First-principles data

Task: estimate the OFR2 result for PtMoTiSi3 [Amm2, no. 38] (remark: doubtful: it includes the strain energy of another functional's geometry).
Answer: ΔHf -0.4 eV per atom

Task: estimate the rMS-RPBEl result for NbMo3Se8 [P-6m2, no. 187] (remark: doubtful: it includes the strain energy of another functional's geometry).
Answer: ΔHf -0.6 eV per atom

Q: What does PET-OMat-S+D3(BJ) (machine-learned potential) give for BiInTe3 [R3m]?
A: The ΔHf is -0.2 eV per atom.

Q: What does rVV10 give for WPtS3Se [P3m1]?
A: The ΔHf is -0.4 eV per atom.

Q: What does r2SCAN+rVV10 give for cubic VCaO3 [Pm-3m, no. 221]?
A: The ΔHf is -3.1 eV per atom.

Task: estimate the r2SCAN+rVV10 result for CuCoCa2O4 [Immm, no. 71] (Immm order with 100% unlike pairs) (remark: doubtful: it includes the strain energy of another functional's geometry).
Answer: ΔHf -2.0 eV per atom

Q: What does PET-OMat-S (machine-learned potential) give for ZnMnSrP [P4/nmm, no. 129]?
A: The ΔHf is -0.6 eV per atom.

Task: estimate the DFT (PBEsol) result for Ti10Si6C [P-31m, no. 162].
Answer: ΔHf -0.9 eV per atom

Task: estimate the BEEF-vdW result for Al4MgRh5 [P4/mmm, no. 123] (remark: doubtful: it includes the strain energy of another functional's geometry).
Answer: ΔHf -1.0 eV per atom

Q: What does DFT (PBEsol) give for InPt2Y2 [Immm, no. 71]?
A: The ΔHf is -1.0 eV per atom.

Task: estimate the DFT (PBEsol) result for Sc3Ti2N4 [R-3m].
Answer: ΔHf -1.8 eV per atom

Q: What does DFT (PBEsol) give for CrNb3Zr2 [R-3m, no. 166]?
A: The ΔHf is 0.1 eV per atom.

Task: estimate the DFT (LDA) result for Co7Mn [P-6m2, no. 187] (remark: doubtful).
Answer: ΔHf 0.0 eV per atom

Q: What does hybrid DFT (HSE06) give for Cd2Pb3S3Se2 [R-3m] (remark: doubtful: it includes the strain energy of another functional's geometry)?
A: The ΔHf is -0.6 eV per atom.

Q: What does DFT (PBEsol) give for Ni8WV [Pmmm, no. 47]?
A: The ΔHf is -0.1 eV per atom.

Q: What does hybrid DFT (HSE06) give for ZnCdSSe [R3m, no. 160]?
A: The ΔHf is -0.8 eV per atom.

Task: estimate the TM result for Ti3N2O [C2/m, no. 12] (remark: doubtful: it includes the strain energy of another functional's geometry).
Answer: ΔHf -2.1 eV per atom

Task: estimate the vdW-DF-C09 result for BaSb3 [P21/c, no. 14].
Answer: ΔHf -0.5 eV per atom

Task: estimate the DFT (PBEsol) result for PbLiNaK2O4 [Cm, no. 8].
Answer: ΔHf -1.4 eV per atom

Q: What does SevenNet-l3i5 (machine-learned potential) give for SnCaK2O4 [P2/m, no. 10]?
A: The ΔHf is -1.9 eV per atom.

Task: estimate the r2SCAN+SOC result for Ti4Ir2Si3Ge [Cm] (remark: doubtful: it includes the strain energy of another functional's geometry).
Answer: ΔHf -0.9 eV per atom

Q: What does DFT (PBEsol) give for Ni2LuSi3 [I4/mmm, no. 139]?
A: The ΔHf is -0.8 eV per atom.

Task: estimate the PET-OMat-S (machine-learned potential) result for MgCd2Zn3Te6 [Pmm2].
Answer: ΔHf -0.5 eV per atom

Q: What does DFT (LDA) give for GaScY2N4 [Cmmm, no. 65]?
A: The ΔHf is -1.5 eV per atom.

Task: estimate the DFT (LDA) result for C18H4F4N4S4 [P-1, no. 2] (remark: doubtful: it includes the strain energy of another functional's geometry).
Answer: ΔHf -0.1 eV per atom

Task: estimate the DFT (PBEsol) result for PdAuSn6 [R-3].
Answer: ΔHf -0.2 eV per atom

Q: What does DFT (PBEsol) give for Zr2GeAs3 [P-4m2, no. 115]?
A: The ΔHf is -0.9 eV per atom.

Task: estimate the SCAN+rVV10 result for MgBaSbH [P4/nmm, no. 129].
Answer: ΔHf -0.8 eV per atom

Task: estimate the WC result for CuInBaS3 [Cmcm, no. 63].
Answer: ΔHf -1.0 eV per atom

Task: estimate the DFT (PBEsol) result for Sc6GeC [P2/m, no. 10].
Answer: ΔHf -0.2 eV per atom

Task: estimate the MS-B86bl result for VCsCl6 [C2/m, no. 12] (remark: doubtful: it relaxed to a cell whose proportions differ from the given one's by over 8%).
Answer: ΔHf -1.2 eV per atom

Task: estimate the DFT (r2SCAN) result for Fe3MoTe4 [P-43m, no. 215] (remark: doubtful).
Answer: ΔHf 0.0 eV per atom